First-principles data

Calculations on the etch step (*O)SiF3 + HF(g) → *OH + SiF4(g) (HF breaking the last Si-O back bond) on hydroxylated α-cristobalite SiO$_{2}$(101) (4.9 OH/nm², single silanols) (1.63 nm² supercell) with transition-state theory on RPBE//r²SCAN+rVV10 (remark: r2SCAN+rVV10 missed its lab check on barriers) yield a log10 of the elementary-step rate per free surface site in s⁻¹ from the gas at p = 1 Torr and T = 25 °C of -13.7, a log10 of the elementary-step rate per free surface site in s⁻¹ from the gas at p = 1 Torr and T = 250 °C of -6.9, a log10 of the elementary-step rate per free surface site in s⁻¹ from the gas at p = 1 Torr and T = 600 °C of -3.2, a decadic logarithm of the barrier-crossing rate constant in s⁻¹ from the adsorbed state at 25 °C of -7.5 and a decadic logarithm of the barrier-crossing rate constant in s⁻¹ from the adsorbed state at 250 °C of 0.9. Calculations on the etch step (*Si)3Si• + HCl(g) → (*Si)3SiCl + H(g) (the dangling bond taking Cl from HCl) on H-terminated Si(111) (one H per surface Si atom) (1.15 nm² supercell) with transition-state theory on rev-vdW-DF2//r²SCAN+rVV10 (remark: r2SCAN+rVV10 missed its lab check on barriers; semilocal DFT tends to lower or remove radicals' barriers) yield a log10 of the elementary-step rate per free surface site in s⁻¹ from the gas at p = 1 Torr and T = 25 °C of -2.5, a log10 of the elementary-step rate per free surface site in s⁻¹ from the gas at p = 1 Torr and T = 250 °C of 0.2, a log10 of the elementary-step rate per free surface site in s⁻¹ from the gas at p = 1 Torr and T = 600 °C of 1.9, a decadic logarithm of the barrier-crossing rate constant in s⁻¹ from the adsorbed state at 25 °C of 3.1 and a decadic logarithm of the barrier-crossing rate constant in s⁻¹ from the adsorbed state at 250 °C of 7.3. Calculations on the etch step (*Ge)Ge(OH)3 + H2O(g) → *GeH + Ge(OH)4(g) (H2O breaking the last Ge-Ge back bond; once the site has reacted with 2 H2O) on Si$_{0.5}$Ge$_{0.5}$(100)-(2×1) with one H per dimer atom (surface unit cell of 1.22 nm²) with transition-state theory on ωB97M-V//r²SCAN+rVV10 with a CCSD(T) cluster correction (remark: r2SCAN+rVV10 missed its lab check on barriers; one random arrangement of the alloy) yield a log10 of the gas-surface reaction rate per open site in s⁻¹ at 1 Torr and 25 °C, gas phase as the initial state of -24.4, a log10 of the gas-surface reaction rate per open site in s⁻¹ at 1 Torr and 250 °C, gas phase as the initial state of -13.3, a log10 of the gas-surface reaction rate per open site in s⁻¹ at 1 Torr and 600 °C, gas phase as the initial state of -7.3, a common logarithm of the elementary-step rate constant in s⁻¹ at 25 °C, referenced to the adsorbed state of -20.4, a common logarithm of the elementary-step rate constant in s⁻¹ at 250 °C, referenced to the adsorbed state of -6.7 and a common logarithm of the elementary-step rate constant in s⁻¹ at 600 °C, referenced to the adsorbed state of 0.6.